- orthorhombic silver(III) oxide [Fdd2], (1 1 0) surface plane, 8.1 Å thin film: PBEsol work function 5.51 eV
- Ti2AgAl3 [P3m1], (11-20) surface, 5.8 Å film: PBEsol work function 3.93 eV
- YAu2Al2 [I4/mmm]: MACE-MPA-0 (machine-learned potential) lowest zone-centre optic mode frequency (negative when imaginary) 60.52 1/cm
- SrBiVO5 [P-1], neutral O vacancy (site 4 of 5), 32-atom cell: HSE06 average outward breathing displacement of the defect's nearest neighbours -0.131 Å, maximum host-atom displacement 0.534 Å
- hexagonal LiAuC2 (lithium gold carbide) [P-6m2], (11-20) surface plane, 9.4 Å thin film: LDA conduction band minimum below the vacuum level 4.80 eV
- orthorhombic Cs2MgSi (cesium magnesium silicide) [Cmcm]: PET-OMat-S (machine-learned potential) V/N 42.9 A^3/atom
- monoclinic Ge6Se3SnTe4 [Cm], neutral germanium vacancy (site 4 of 6), 42-atom supercell: TASK calculated width of the largest electronic gap close to EF 0.555 eV, calculated occupied-unoccupied gap 0.000 eV
- Ti2TaNbC3 [R3m], (11-20) surface, 7.7 Å film: PET-OMat-S (machine-learned potential) E_surf 2.92 J/m²
- rhombohedral Pb2Cd2SnSe5 (lead cadmium tin selenide) [R-3m], (1 0 0) surface plane, 10.7 Å thin film: PBEsol IP 4.40 eV
- Cu [Fm-3m], Ge substituting for Cu, 1 in 27: r²SCAN (remark: doubtful) energy of substitution 0.12 eV
- orthorhombic Mn-Fe-Ni compound MnFeNi2 [Pmmm], (1 1 0) surface plane, 6.0 Å thin film: MEAM (force field) (remark: not the ground state) E_surf 1.74 J/m²
- rhombohedral Co-Ni-Al compound Co2NiAl [R3m], (11-20) surface plane, 6.4 Å thin film: r²SCAN (remark: doubtful) E_surf 2.00 J/m²
- MoPt5Cu4 [P4/mmm]: HSE06 density of states N(E) averaged over approximately EF ± 0.4 eV 0.484 states/eV per atom
- CuSiAsS [R3m], (11-20) surface, 5.6 Å film: HISS calculated band gap 0.00 eV
- monoclinic Al2As5B2In [Cm], (0 1 0) surface plane, 3.8 Å thin film: BEEF-vdW (remark: doubtful: it includes the strain energy of another functional's geometry) E_surf 0.50 J/m²
- rhombohedral Mg2ScBiO6 (magnesium scandium bismuth oxide) [R3], tin incorporated on the bismuth sublattice, 1 of 4 replaced: PET-OMat-S+D3(BJ) (machine-learned potential) energy of substitution -1.12 eV
- ZnTeMoO6 [P21212], sheet, 1 layer: sX-LDA conduction band minimum below the vacuum level 4.98 eV
- tetragonal vanadium monoxide [P4/nmm], (1 0 0) surface plane, 12.6 Å thin film: LDA density of states N(E) averaged over approximately EF ± 0.2 eV 0.575 states/eV per atom
- WFeCo2 [P4/mmm], Mo substituting for W, 1 in 8: optB88-vdW (remark: doubtful: it includes the strain energy of another functional's geometry) energy of substitution 0.14 eV
- Ti4CrPd3 [P4/mmm]: r²SCAN ΔEf -0.39 eV per atom
- monoclinic CsZnInP2 (cesium zinc indium phosphide) [C2/m], (1 1 0) surface plane, 11.9 Å thin film: PBEsol conduction band minimum below the vacuum level 2.44 eV
- trigonal NbS8Se2Sn4 [P-3m1], bromine incorporated on the selenium sublattice, 1 of 6 replaced: MACE-MPA-0 (machine-learned potential) (remark: doubtful: it includes the strain energy of another functional's geometry) energy of substitution -0.62 eV
- trigonal Hf2As (hafnium arsenide) [P31m], antimony incorporated on the arsenic sublattice (site 1 of 2), 1 of 9 replaced: r²SCAN a-axis length 7.287 Å, cell parameter along the c axis 3.799 Å, mean dopant–neighbour distance over the 9 closest atoms 2.840 Å, change in average atomic volume 1.863 %
- double perovskite strontium aluminum tantalate [Fm-3m], indium incorporated on the strontium sublattice, with 12.5% indium: HSEsol calculated width of the largest electronic gap close to EF 2.204 eV, calculated occupied-unoccupied gap 1.112 eV, total spin moment per cell 1 μ_B, highest spin moment of any atom 0.483 μ_B